{"compound": "amorphous ternary oxide containing indium and gallium in a mole ratio of 1 to 1", "system": "O atom (bonded to 2 In and 1 Ga; 3.99 Å from the defect) at interstitial H (charge +1; as a hydroxyl; nearest metals In at 2.4 Å, Ga at 2.4 Å, Ga at 2.5 Å, In at 2.6 Å and In at 3.8 Å)", "method": "HSE06 on r2SCAN geometries", "remark": "such values missed their lab check; a learned potential made the glass", "nuclear quadrupole coupling constant C_Q of ¹⁷O [MHz]": 6.55}
{"compound": "Ga2O3 with an amorphous structure", "system": "O atom (bonded to 3 Ga; 2.87 Å from the defect) at an O vacancy (charge +2; the missing O was bonded to 3 Ga; nearest metals Ga at 1.7 Å, Ga at 2.1 Å, Ga at 2.8 Å, Ga at 3.1 Å and Ga at 3.6 Å)", "method": "HSE06 on r2SCAN geometries", "remark": "such values missed their lab check; a learned potential made the glass; includes a lasting rearrangement of the glass", "nuclear quadrupole coupling constant C_Q of ¹⁷O [MHz]": 5.66}
{"compound": "amorphous ternary oxide containing indium and gallium in a mole ratio of 2 to 1", "system": "O atom (bonded to 2 In and 1 Ga; 2.91 Å from the defect) at interstitial H (charge -1; as H on metal; nearest metals In at 1.8 Å, In at 2.3 Å, Ga at 2.5 Å, In at 3.2 Å and Ga at 3.5 Å)", "method": "r2SCAN meta-GGA", "remark": "such values missed their lab check; a learned potential made the glass; usually not the lowest form at this charge; the sign means little, as η is near 1", "nuclear quadrupole coupling constant C_Q of ¹⁷O [MHz]": -6.10, "electric-field-gradient (EFG) asymmetry η": 0.90}
{"compound": "amorphous mixed oxide of indium, gallium and zinc in the atomic proportions 2:3:1", "system": "O atom (bonded to 2 In, 1 Ga and 1 Zn; 3.56 Å from the defect) at interstitial H (charge +1; as a hydroxyl; nearest metals Ga at 2.4 Å, Ga at 2.5 Å, Ga at 2.6 Å, In at 2.8 Å and Zn at 2.8 Å)", "method": "r2SCAN meta-GGA", "remark": "such values missed their lab check; a learned potential made the glass", "nuclear quadrupole coupling constant C_Q of ¹⁷O [MHz]": -2.03, "electric-field-gradient (EFG) asymmetry η": 0.53}